Calculations on a freestanding 0.66 nm thick membrane with (100) surface orientation, made of CoSi (P213, cubic) (12 atomic layers, both surfaces Co/Si-terminated and cleaved 1.32 Å above the next Co/Si layer) with PBEsol on rescaled r2SCAN geometries (remark: not checked against measurements) yield an excess energy over the bulk crystal (0 K) of 0.593 eV/atom and an excess energy per nominal surface area (0 K) of 2.96 J/m².
With r²SCAN, we obtain for the point defect H_i in ferroelectric orthorhombic HfO2 (charge -1, C1 symmetry, local vibrational mode: the 3rd highest of 3) an isotope shift of the harmonic wavenumber (D in place of the defect's H) of -273.5 cm-1 and a harmonic H/D wavenumber ratio (D in place of the defect's H) of 1.322.
Calculations on the F_N–F_i center in wurtzite GaN (charge +1, atom: Ga with 3 N at 1.90 to 1.91 Å and 1 F at 1.93 Å, 1.9 Å from the defect) with r²SCAN yield a Bader charge of Ga (ground state) of 1.66 e and a change in the Bader charge of Ga (from the perfect crystal) of 0.05 e.
Calculations on gaseous TaCl3(OtBu)⁺ (singlet, cation of: (tert-butoxo)trichlorotantalum) with ωB97X-D3(BJ) yield a zero-point energy of 3.556 eV.
With PBE0-D3(BJ)//ωB97X-D3(BJ), we obtain for an intermediate complex in the gas-phase protolytic reaction between TaCl5 and N2H4 forming Ta(NH2NH)Cl4 and HCl (on the singlet surface, old H-N bond retained and new Ta-N bond formed, other reacting bonds absent) (remark: not checked against measurements) an enthalpy at 298 K relative to the separated reactants of -30.3 kJ/mol.
Calculations on the reaction CCHCC* → CHC* + C2* on Al/Co-terminated CoAl(110) with optB88-vdW//rev-vdW-DF2 (remark: not checked against measurements; the program warned about an electronic state) yield a reaction energy (each species adsorbed separately) of 0.37 eV.
With LAK on r2SCAN geometries, we obtain for an In atom (bonded to 6 O; 3.38 Å from the defect) at an O vacancy holding two H (charge 0; as two H on metals; the missing O was bonded to 1 In, 1 Ga and 2 Zn; nearest metals Ga at 1.9 Å, Zn at 2.1 Å, Zn at 3.1 Å, In at 3.3 Å and In at 3.4 Å) in amorphous InGaZnO4 (cooled at 270 K/ps) (remark: such values missed their lab check, which had only other elements; a learned potential made the glass; includes a lasting rearrangement of the glass) a quadrupole coupling C_Q of ¹¹⁵In of 144 MHz.
Calculations on In2O3 (cubic, Ia-3) with a substitutional F content of 9.5×10²⁰/cm³ (2.08% of O lattice sites) (periodic charge-neutral doping, pristine r2SCAN lattice constants, SOC not included) with LAK on r2SCAN geometries (remark: the same calculation in HSE06 missed its lab check) yield a rise of the absorption edge (undoped host with as many electrons in rigid bands) of 1.184 eV, an optical effective mass (undoped host with as many electrons in rigid bands) of 0.392 m_e and a unscreened plasma energy (undoped host with as many electrons in rigid bands) of 1.83 eV.
Calculations on the reaction In-O + H2O → In-OH + H-O of one molecule with one In-O bond in amorphous In2O3 (at the bond with the lowest transition state found) with r2SCAN+rVV10 (remark: barely checked against measurements; a learned potential made the glass; probably about 0.2 eV too low, to judge by coupled cluster on molecules; the search is unsure in glasses with a metal; the molecule may have easier ways to react; the attacked bond doesn't fully break) yield an activation barrier (from the molecule's lowest state beside the bond) of 0.46 eV.
Calculations on gaseous SiF3(OEt) (name: ethoxytrifluorosilane) with CCSD(T)//ωB97X-D3(BJ) (remark: not checked against measurements; the ion is at best metastable; a dipole-bound anion wouldn't show in this basis) yield an adiabatic electron affinity of -0.85 eV.
Calculations on a supported cluster of 4 nickel atoms on bare β-Si3N4(0001) (lowest in energy among the flat-lying isomers) with r2SCAN+rVV10 (remark: the surface is metastable, as it has a lower form) yield a shortest Ni-Ni distance within the cluster of 2.38 Å, a shortest distance to a surface N atom of 1.88 Å, a net Bader charge on the cluster of 1.21 e, a net Hirshfeld spin moment on the cluster of 3.3 μB and an adhesion energy against the free cluster frozen in this shape (positive if bound) of 12.30 eV.
Calculations on the reaction TiCl4(g) + Si2Cl6(g) + 5 H2(g) → TiSi2(s) + 10 HCl(g) with RPBE//rev-vdW-DF2 (remark: this method missed its lab check, putting depositions too far uphill) yield an electronic reaction energy of 7.11 eV, a reaction free energy with each gas at 1 bar (200 °C) of 4.97 eV, a reaction free energy with each gas at 1 bar (300 °C) of 4.53 eV and a reaction free energy with each gas at 1 bar (400 °C) of 4.10 eV.
With r2SCAN on r2SCAN+rVV10 geometries, we obtain for an N atom (in C11H22HfN3; bonded to 2 C and Hf, and to Ru of the surface) of reacted HfCp(NMe2)3 (split into C11H22HfN3 (on Al and Ru) and H (on Ru)) on clean RuAl(110) slab (areal coverage of 1.00 per square nanometer) (remark: other products may be lower) a Bader charge of N (ground state) of -1.22 e, a Bader charge of N (with the core hole, counting its charge) of -1.19 e and an adsorbate's gain of Bader electrons with the core hole (which overstates the charge transfer) of 0.63.
Calculations on an O atom (bonded to 2 Ga and 1 Zn; 3.95 Å from the defect) at an O vacancy holding one H (charge +1; as H on metal; the missing O was bonded to 2 Ga and 1 Zn; nearest metals Ga at 1.8 Å, Zn at 2.0 Å, Ga at 2.5 Å, Zn at 3.1 Å and Ga at 3.3 Å) in amorphous gallium-zinc oxide (2:1 Ga:Zn) with r²SCAN (remark: such values missed their lab check; a learned potential made the glass) yield a quadrupole coupling C_Q of ¹⁷O of 6.09 MHz and a field-gradient asymmetry η of 0.42.
With B3LYP-D4/C-PCM with 12 explicit outer waters, we obtain for aqueous-phase [GaF2(H2O)4]+ (geometry: octahedral, multiplicity: 1) a mean bond length from Ga to F of 1.900 Å, a mean bond length from Ga to water of 2.016 Å, a number of hydrogen bonds donated to the outer waters of 8 and a number of hydrogen bonds accepted from the outer waters of 4.
With LDA, we obtain for wurtzite AlN co-doped with Ca (16.7% of cation sites) and Si (16.7% of cation sites) ((0001) film, equibiaxial strain +3%, one SQS realization (Al32Ca8Si8N48), single polarization domain) (remark: not checked against measurements) a piezoelectric constant e33 of 1.95 C/m², a piezoelectric constant e31 of -0.41 C/m², a piezoelectric constant e15 of -0.18 C/m² and a piezoelectric constant e31,f of a clamped film of -1.27 C/m².
With RPBE//r2SCAN+rVV10, we obtain for the ligand transfer F* + AlCl(CH3)2 → CH3* + AlFCl(CH3), which hands CH3 to a top Zr atom (originally bonded to 6 F; already with 2 CH3 in place of as many F) on ZrF4(100) in the β phase (lateral cell area of 1.54 nm²) (remark: r2SCAN+rVV10 missed its lab check on barriers; a higher saddle may lie on the way; a lower path may exist; the barrier may be largely the molecule's release from another site; the ligand ends on another atom; the saddle may be that of another motion; this method's largest rise lies between other states) an overall barrier (largest rise from any state to a later one, desorption included) of 1.73 eV.
Calculations on N_O in amorphous In-Ga-Zn-O (In:Ga:Zn = 2:1:2) (O site originally coordinated by two Ga at 1.78 and 1.91 Å and one In at 2.15 Å) with HISS (remark: a learned potential made the glass; not checked against measurements, and a related check on crystals missed; a single hole may be bound too weakly; one site in one model) yield an effective correlation energy U of 0.49 eV.
With PBEsol (partly with r2SCAN force constants) + T-matrix and Boltzmann transport, we obtain for Hf on Sn's site in rutile SnO2 (P42/mnm) (neutral, 1e20 defects/cm³, 300 K, relaxation-time approximation) (remark: the same calculation in r2SCAN missed its lab check) a phonon frequency (below which 50% of the heat is carried) of 2.9 THz and a phonon mean free path (below which 50% of the heat is carried) of 55 nm.
With PBEsol on r2SCAN+rVV10 geometries, we obtain for a free-standing (101) film of 5 cation layers cut from tetragonal (P42/nmc) Hf0.5Zr0.5O2 (indexed on a 3.6 × 3.6 × 5.2 Å cell, Hf and Zr in alternate planes, with 3 NH3 taken up on each face per 45 Å² cell) (remark: not checked against measurements; it may have no barrier to the lower form; some molecules are loosely bound and turn easily; sensitive to the arrangement of H; only metastable) a magnitude of the difference between its faces' vacuum levels of 0.39 eV.
With scalar-relativistic PBE0, we obtain for an isolated pair of neutral Xe and Hf atoms (lowest electronic state found, head-on collision, by centre-of-mass energy) (remark: not checked against measurements; lacks spin-orbit coupling, which matters here) a distance of closest approach (at 1 eV) of 2.580 Å, a distance of closest approach (at 3 eV) of 2.272 Å, a distance of closest approach (at 10 eV) of 1.936 Å, a distance of closest approach (at 30 eV) of 1.623 Å and a distance of closest approach (at 100 eV) of 1.289 Å.
With transition-state theory on r2SCAN+rVV10, we obtain for the reaction Ru(EtCp)2 → C14H17Ru* + H* (by C-H scission; Ru(EtCp)2 = bis(ethylcyclopentadienyl)ruthenium) at a full inhibitor layer of CF3COOH (bound by CF3COOH → C2O2F3* + ½ H2; 6.3 per nm²), less one molecule per cell, on bare ruthenium(0001) (1.57 nm² surface unit cell, gas-phase pressure of 10 Pa) (remark: not checked against measurements; assumes that the H is carried off; the inhibitors move aside, over an unknown barrier; with estimated vibrations) a log10 of the net rate per site in s⁻¹, ignoring competing reactions (150 °C) of -10.0, a log10 of the net rate per site in s⁻¹, ignoring competing reactions (250 °C) of -8.4 and a log10 of the net rate per site in s⁻¹, ignoring competing reactions (350 °C) of -7.3.
Calculations on the gas-phase dissociation Pd(allyl)F → Pd(allyl) + F with CCSD(T)//ωB97X-D3(BJ) (remark: not checked against measurements) yield a bond dissociation energy at 0 K of 4.64 eV.
Calculations on NH_ads + O_ads → OH_ads + N_ads on silicon-terminated PtSi(011) (indexed with b < a < c) with RPBE//rev-vdW-DF2 (remark: not checked against measurements; the surface itself rearranges) yield a reaction energy (each species adsorbed separately) of 0.12 eV.